Crystal; Functional; Remark; Log10 of the doping limit per cm³
GaSb–GaAs alloy (45% GaAs) doped with Zn to 10^20 cm⁻³, grown at 700 °C, anion share 0.5 and a hydrogen partial pressure of 10^−1 bar, with a post-growth anneal at 450 °C; our DFT code (r2SCAN); in holes, at the solubility limit; 20.66
germanium (dopant: gallium, concentration: 10^20.22 atoms/cm³, growth temperature: 900 °C); VASP (PBEsol with hybrid band edges); in holes, at the solubility limit; 20.67
cadmium-doped InSe containing 10 mol% GaSe, with a dopant concentration of 10^17.6 cm⁻³, grown at 650 °C and anion share 0.9; our DFT code (r2SCAN); in holes, at the solubility limit; 17.59
SnSe containing 10^18.65 Na atoms/cm³, grown at 540 °C and anion richness 1 (0 = anion-poor, 1 = anion-rich); our DFT code (r2SCAN); in holes, at the solubility limit; 20.45
silicon (dopant: gallium, concentration: 10^19.8 atoms/cm³, growth temperature: 680 °C); VASP (PBEsol with hybrid band edges); in holes, at the solubility limit; 18.78
GaSe grown in a hydrogen ambient (10^0 bar, 800 °C, anion share 1) with Cd at a doping level of 10^17.55 cm⁻³; VASP (PBEsol with hybrid band edges); in holes, at the solubility limit; 16.46
GeSi:Ga (50% Si, N_Ga = 10^17.1 cm⁻³, T_growth = 475 °C); VASP (PBEsol); in holes, at the solubility limit; 20.08
BAs, doped with 10^19 cm⁻³ Be, grown at 900 °C with anion share 0.5; VASP (PBEsol); in holes, at the solubility limit; 19.87
GaSb–AlSb alloy (14% AlSb) doped with Zn to 10^19.8 cm⁻³, grown at 700 °C, anion share 0.9 and a hydrogen partial pressure of 10^−1 bar, with a post-growth anneal at 400 °C; our DFT code (r2SCAN); in holes, at the solubility limit; 20.79
magnesium-doped CuScO2 with a dopant concentration of 10^18 cm⁻³, grown at 510 °C with anion and copper shares of 0.45 and 1 respectively; HSE06 defect energies in mass-action equilibrium; in holes, at the solubility limit; 17.44
MoSe2, doped with 10^16.77 cm⁻³ Nb, grown at 440 °C with anion share 0; our DFT code (r2SCAN); in holes, at the solubility limit; 19.57
WS2–MoS2 alloy (30% MoS2) doped with Nb to 10^19.5 cm⁻³, grown at 900 °C, anion share 1 and a hydrogen partial pressure of 10^−4 bar, with a post-growth anneal at 550 °C; VASP (PBEsol with hybrid band edges); "hydrogen from H2 or its compound with the anion, whichever gives it the lower chemical potential; in holes, at the solubility limit"; 19.73